{"formula": "solid Bi(C7H14NS2)3 (C7H14NS2 has SMILES CCCCN(CC)C(=S)[S-])", "case": "molecular crystal, sp. gr. P-1, Z(primitive) = 2", "xc": "rev-vdW-DF2", "remark": "this method missed its lab check on differences between like compounds; this functional's sublimation energies depend on the pseudopotentials", "Δ_subH at 298 K [kJ/mol]": 257.4}
{"formula": "sublimation 1/2 Ga2(C3H7S)6(s) → GaC9H21S3(g) (C3H7S has SMILES CC(C)[S-])", "case": "molecular crystal in P-1, 1 formula unit in the primitive cell, hypothetical structure modelled on the Al analogue, disorder replaced by one ordered configuration", "xc": "PBE0-D4//rev-vdW-DF2", "remark": "the same calculation in rev-vdW-DF2 missed its lab check on differences between like compounds", "Δ_subH at 298 K [kJ/mol]": 139.2}
{"formula": "the sublimation 1/2 Ga2(C7H10F6NO2)2(Me)4(s) → GaC9F6H16NO2(g) (C7H10F6NO2 has SMILES COCCNCC([O-])(C(F)(F)F)C(F)(F)F)", "case": "molecular crystal, space group P21/c, 2 formula units per primitive cell, hypothetical packing copied from the In analogue", "xc": "r2SCAN+rVV10//rev-vdW-DF2", "remark": "the same calculation in rev-vdW-DF2 missed its lab check on differences between like compounds; the molecule's bonds changed as the crystal relaxed, so its structure may be wrong; the molecule's bonding changes as it leaves the crystal", "Δ_subH at 298 K [kJ/mol]": 118.0}
{"formula": "solid Cu(C5H2F7N2)2 (C5H2F7N2 has SMILES N=C(C(F)=C([NH-])C(F)(F)F)C(F)(F)F)", "case": "molecular crystal, sp. gr. P-1, Z(primitive) = 4", "xc": "r2SCAN-D4//rev-vdW-DF2", "remark": "the same calculation in rev-vdW-DF2 missed its lab check on differences between like compounds", "Δ_subH at 298 K [kJ/mol]": 119.8}
{"formula": "solid C16H41N3Si3 (SMILES CC(C)N=C(N(C(C)C)[Si](C)(C)C)N([Si](C)(C)C)[Si](C)(C)C)", "case": "molecular crystal, sp. gr. P-1, Z(primitive) = 2", "xc": "r2SCAN-D4//rev-vdW-DF2", "remark": "the same calculation in rev-vdW-DF2 missed its lab check on differences between like compounds", "Δ_subH at 298 K [kJ/mol]": 96.5}
{"formula": "solid Ca(C14H23)2(thf) (C14H23 has SMILES CC(C)c1cc(C(C)C)c(C(C)C)[cH-]1)", "case": "molecular crystal, space group C2/c, 2 formula units per primitive cell, hypothetical packing copied from the Sr analogue", "xc": "PBE0-D4//rev-vdW-DF2", "remark": "the same calculation in rev-vdW-DF2 missed its lab check on differences between like compounds", "Δ_subH at 298 K [kJ/mol]": 140.4}
{"formula": "solid Ti(C4H12AsClN2)(NMe2)Cl3 (C4H12AsClN2 has SMILES CN(C)[As](Cl)N(C)C)", "case": "molecular crystal, sp. gr. P21/c, Z(primitive) = 4", "xc": "r2SCAN-D4//rev-vdW-DF2", "remark": "the same calculation in rev-vdW-DF2 missed its lab check on differences between like compounds", "Δ_subH at 298 K [kJ/mol]": 112.0}